- Ta3Nb2C2N3 [P3m1], Zr substituting for Ta (site 1 of 3), 1 in 12: r²SCAN electronic DOS in a window of about ±0.4 eV centered on the Fermi energy 0.446 states/eV per atom
- tetragonal magnesium scandium zirconium carbide (MgScZr2C) [P4/mmm]: r²SCAN electronic DOS in a window of about ±0.4 eV centered on the Fermi energy 0.574 states/eV per atom
- tetragonal thorium iridium silicide (ThIrSi3) [I4mm], neutral silicon antisite on the iridium site, (001) biaxial strain ε = -2% (indexed on the ordered crystal's axes), 25 atoms per cell: r²SCAN electronic DOS in a window of about ±0.4 eV centered on the Fermi energy 0.429 states/eV per atom
- tetragonal intermetallic PtNi3Al4 [I4/mmm]: r²SCAN electronic DOS in a window of about ±0.4 eV centered on the Fermi energy 0.425 states/eV per atom
- triclinic MgAuSe2O6 [P-1], neutral oxygen vacancy (2-fold site), calculated in a cell of 30 atoms: r2SCAN-L (remark: doubtful: the average over energy may be far from the value at the Fermi level itself, and can even change the other way) electronic DOS in a window of about ±0.4 eV centered on the Fermi energy 0.173 states/eV per atom
- rhombohedral sodium silver lead chloride (Na2AgPbCl6) [R3]: DFT-LDA electronic DOS in a window of about ±0.4 eV centered on the Fermi energy 0.306 states/eV per atom
- orthorhombic intermetallic TiTaAl4 [Cmcm]: GGA-PBEsol electronic DOS in a window of about ±0.4 eV centered on the Fermi energy 0.441 states/eV per atom
- rhombohedral palladium selenide (Pd3Se4) [R-3m], neutral selenium vacancy (site 2 of 2), calculated in a cell of 28 atoms: optB88-vdW electronic DOS in a window of about ±0.4 eV centered on the Fermi energy 0.389 states/eV per atom
- tetragonal gadolinium platinum germanide (GdPt2Ge2) [P4/nmm]: TM electronic DOS in a window of about ±0.4 eV centered on the Fermi energy 0.567 states/eV per atom, DOS spin polarization near EF -13.54 %, maximum site-projected spin moment 6.796 μB
- hexagonal Hf3RhCoCuAl3 [P-6], neutral rhodium antisite on the aluminum site, calculated in a cell of 27 atoms: GGA-PBEsol electronic DOS in a window of about ±0.4 eV centered on the Fermi energy 0.520 states/eV per atom
- hexagonal intermetallic LuIrAl [P-62m], tin at the aluminum position, 16.7% Sn substitution: rev-vdW-DF2 electronic DOS in a window of about ±0.4 eV centered on the Fermi energy 0.602 states/eV per atom
- L11 PtCu [R-3m], gold at the platinum position, 1 out of 16: r2SCAN+SOC electronic DOS in a window of about ±0.4 eV centered on the Fermi energy 0.455 states/eV per atom